DFT results

Σ31 (7-32)[11-2] symmetric tilt grain boundary in fcc Al by RPBE (remark: not checked against measurements) -> work of separation, W<sub>sep</sub> 1.37 J/m²
[1-10]-axis Σ3 (774)/(558) asymmetric tilt CSL boundary in Mo (bcc) by DFT (PBEsol) (remark: not checked against measurements) -> work of separation, W<sub>sep</sub> 4.82 J/m²
the fcc Ir(111) / 6.9 B atoms per nm² / fcc Ir(111) junction, listed from the bottom up, close-packed rows parallel, the two leads twinned by DFT (PBEsol) (remark: the same calculation in r2SCAN missed its lab check; an idealized interface) -> work of separation W<sub>sep</sub> at the weakest plane 5.00 J/m²
Σ5 (210)[001] symmetric tilt grain boundary in bcc W by DFT (PBEsol) (remark: not checked against measurements) -> work of separation, W<sub>sep</sub> 5.43 J/m²
Σ15 (5-12)[11-2] symmetric tilt grain boundary in bcc Fe by DFT (PBEsol) (remark: not checked against measurements; the boundary has opposed moments) -> work of separation, W<sub>sep</sub> 4.32 J/m²
Σ57 (871)[-111] symmetric tilt grain boundary in fcc Cu by RPBE (remark: not checked against measurements; a lower structure may exist; the work of separation may be too high; may not be converged; may depend on the cell's size) -> work of separation, W<sub>sep</sub> 2.20 J/m²
Σ9 (221)[1-10] symmetric tilt grain boundary in rock-salt ZrN by DFT (PBEsol) (remark: not checked against measurements) -> work of separation, W<sub>sep</sub> 3.34 J/m²
Σ37 (610)[001] symmetric tilt grain boundary in CsCl-type IrAl by r2SCAN meta-GGA (remark: not checked against measurements) -> work of separation, W<sub>sep</sub> 4.10 J/m²
bcc Ta symmetric tilt GB (Σ57, rotation axis [1-10], GB plane (558)) by DFT (PBEsol) (remark: not checked against measurements; may depend on the cell's size) -> work of separation, W<sub>sep</sub> 4.91 J/m²
the hcp Ru(0001) / 7.3 C atoms per nm² / CsCl-type NiAl(110) junction, listed from the bottom up, matched at 13:7 surface cells, strained by up to 1.1%, close-packed rows parallel by RPBE (remark: the same calculation in r2SCAN missed its lab check; an idealized interface; the parted faces rebuild; a lower structure may exist) -> work of separation W<sub>sep</sub> at the weakest plane 2.86 J/m²
interface between fcc Cu(111) and hcp Ru(0001) with 6.8 interfacial oxygen atoms per nm², listed from the bottom up, matched at 13:12 surface cells, strained by up to 1.4%, each crystal's close-packed rows turned from the last one's by 16° by DFT (PBEsol) (remark: the same calculation in r2SCAN missed its lab check; an idealized interface; the parted faces rebuild; a lower structure may exist) -> work of separation W<sub>sep</sub> at the weakest plane 1.78 J/m²
Σ5 (310)[001] symmetric tilt grain boundary in L12 Al3Sc by r2SCAN meta-GGA (remark: not checked against measurements) -> work of separation, W<sub>sep</sub> 2.34 J/m²
fcc Rh(111)/Rh(111) interface with 7.1 × 10¹⁴ N atoms/cm² between the two sides, listed from the bottom up, close-packed rows parallel, the two leads twinned by r2SCAN meta-GGA (remark: this method missed its lab check; an idealized interface; it has moments that may be an artifact) -> work of separation W<sub>sep</sub> at the weakest plane 2.48 J/m²
(103)[010] symmetric tilt grain boundary in θ-CuAl2 by DFT (PBEsol) (remark: not checked against measurements) -> work of separation, W<sub>sep</sub> 2.27 J/m²
(031)-twin boundary in the C54 form of TiSi<sub>2</sub>, with a the shortest axis and c the longest by DFT (PBEsol) (remark: not checked against measurements) -> work of separation, W<sub>sep</sub> 3.71 J/m²
the (50-51)[1-210] symmetric tilt grain boundary in hcp Ru by RPBE (remark: not checked against measurements) -> work of separation, W<sub>sep</sub> 4.23 J/m²
Σ31 (651)[-111] symmetric tilt grain boundary in diamond-cubic Si by r2SCAN meta-GGA (remark: not checked against measurements; may depend on the cell's size) -> work of separation, W<sub>sep</sub> 2.80 J/m²
Σ19 (32-50) twin boundary in WC-type MoP by r2SCAN meta-GGA (remark: not checked against measurements) -> work of separation, W<sub>sep</sub> 3.69 J/m²
the Σ13 (31-40)[0001] symmetric tilt grain boundary in AlB2-type TiB2 by RPBE (remark: not checked against measurements) -> work of separation, W<sub>sep</sub> 5.15 J/m²
symmetric [1-100] tilt GB on the (11-26) plane in hcp Os by r2SCAN meta-GGA (remark: not checked against measurements) -> work of separation, W<sub>sep</sub> 5.64 J/m²
Σ99 (771)[1-10] symmetric tilt grain boundary in diamond-cubic C by DFT (PBEsol) (remark: not checked against measurements; a lower structure may exist; the work of separation may be too high; may not be converged) -> work of separation, W<sub>sep</sub> 8.08 J/m²
the Σ43 (335)[1-10] symmetric tilt grain boundary in rock-salt TiN by r2SCAN meta-GGA (remark: not checked against measurements) -> work of separation, W<sub>sep</sub> 3.55 J/m²
the Σ51 (551)[1-10] symmetric tilt grain boundary in rock-salt MgO by DFT (PBEsol) (remark: not checked against measurements; a lower structure may exist) -> work of separation, W<sub>sep</sub> 2.12 J/m²
(31-44) twin boundary in WC-type TaN by DFT (PBEsol) (remark: not checked against measurements; a lower structure may exist; the cut leaves faces that lie above the crystal's plain ones) -> work of separation, W<sub>sep</sub> 4.17 J/m²
Σ3 (11-1)/(-1-15) asymmetric tilt grain boundary about [1-10] in NiAl (CsCl structure) by RPBE (remark: not checked against measurements) -> work of separation, W<sub>sep</sub> 3.23 J/m²
(021) TB in monoclinic HfO<sub>2</sub> by HSE06 hybrid DFT (remark: not checked against measurements) -> work of separation, W<sub>sep</sub> 2.12 J/m²
Σ37 (610)[001] symmetric tilt grain boundary in CsCl-type RuAl by RPBE (remark: not checked against measurements) -> work of separation, W<sub>sep</sub> 3.51 J/m²
the (310) twin boundary in MnP-type NiSi by RPBE (remark: not checked against measurements) -> work of separation, W<sub>sep</sub> 2.71 J/m²
Σ13 (510)[001] symmetric tilt grain boundary in C11b WSi2 by RPBE (remark: not checked against measurements) -> work of separation, W<sub>sep</sub> 3.43 J/m²
Σ3 (110) twist grain boundary in bcc Nb by r2SCAN meta-GGA (remark: not checked against measurements) -> work of separation, W<sub>sep</sub> 4.19 J/m²
rock-salt TiC Σ3 (22-1)/(001)[1-10] asymmetric tilt grain boundary by RPBE (remark: not checked against measurements) -> work of separation, W<sub>sep</sub> 2.73 J/m²
the Σ3 (55-1)/(117)[1-10] asymmetric tilt grain boundary in rock-salt TaC by r2SCAN meta-GGA (remark: not checked against measurements; a lower structure may exist) -> work of separation, W<sub>sep</sub> 3.95 J/m²